* Al$_{3}$BP$_{4}$ (P$\bar{4}$m2, tetragonal): HSE06 hybrid DFT computed E$_{gap}$ 1.7 eV
* LiTaO$_{2}$ (P6$_{3}$/mmc, hexagonal): DFT-LDA ΔH$_{f}$ -2.8 eV atom⁻¹
* K2SrSnTe4 (I-42m), -1.5% uniaxial strain along [100]: HSE06 hybrid DFT computed E$_{gap}$ 1.7 eV
* BaPtZnIn (R3m), +0.75% uniaxial strain along [0001]: HSE06 hybrid DFT DOS near E$_{F}$ (about ±0.2 eV) 0.443 states/eV per atom, average Fermi velocity 5.360 10⁵ m/s
* Ba$_{2}$SiS$_{2}$Se$_{2}$ (P2$_{1}$/m, monoclinic): DFT (PBEsol) hole conductivity effective mass (directional harmonic mean) 0.847 m0, G$_{VRH}$ 17.87 GPa, Hill Young's modulus E$_{H}$ 45.35 GPa, ν$_{VRH}$ 0.269, speed of sound (longitudinal, polycrystalline) 3.542 km s⁻¹, polycrystalline shear wave velocity 1.991 km s⁻¹
* ilmenite-type lithium metaniobate, biaxial ε$_{∥}$ = -2%, (11$\bar{2}$0) plane: HSE06 hybrid DFT lowest zone-centre optic mode frequency (negative when imaginary) 174.8 cm⁻¹
* Y3Ir2Au (P4/mmm): MACE-MPA-0 (machine-learned potential) lowest zone-centre optic mode frequency (negative when imaginary) 51.02 cm⁻¹
* ordered Sn$_{0.375}$Si$_{0.625}$ (R3m, rhombohedral), at 2 GPa: DFT (PBEsol) computed E$_{gap}$ 0.0 eV
* CrW2CN2 (C2), at 5 GPa: PBEsol+DMFT maximum dynamically screened moment of a d shell in the paramagnetic state 0.814 Bohr magnetons, highest instantaneous on-site magnetic moment of the d electrons 2.080 Bohr magnetons, ratio of the quasiparticle effective mass to the band mass 1.647
* Mg2SnSe4 (I-42m): DFT (PBEsol) (remark: without LO-TO splitting) top zone-centre optical mode 276 cm⁻¹
* TiSiC$_{2}$ (P$\bar{4}$m2, tetragonal): r2SCAN meta-GGA lattice parameter a 3.182 Å, lattice parameter c 9.258 Å, density ρ 3.542 g/cm³, ⟨d$_{NN}$⟩ 1.946 Å, d$_{min}$(C–first shell) 1.902 Å, first-shell C bond distance (max.) 2.038 Å
* AgGaTe2 (P1): PET-MAD-S 1.6 (machine-learned potential) maximum phonon frequency at Γ (simulation cell) 239.4 cm⁻¹
* Ta2MnVPt4 (Cmmm, #65): HSE06 hybrid DFT DOS near E$_{F}$ (about ±0.4 eV) 0.446 states/eV per atom, spin polarization ratio near the Fermi energy -40.08 %, G$_{VRH}$ 105.0 GPa, Hill Young's modulus E$_{H}$ 272.8 GPa, maximum phonon frequency at Γ (simulation cell) 257.6 cm⁻¹, highest spin magnetic moment among all atomic sites 4.012 Bohr magnetons
* Sn$_{2}$ZrS$_{4}$Se$_{2}$ (P3m1, trigonal): rVV10 lowest zone-centre optic mode frequency (negative when imaginary) 22.96 cm⁻¹
* yttrium orthoniobate (P2/c, monoclinic): HSE06 hybrid DFT avg. distance from Nb to its 6 NNs 2.019 Å
* Y$_{2}$RhNi (P4/mmm, tetragonal): HSE06 hybrid DFT computed E$_{gap}$ 0.0 eV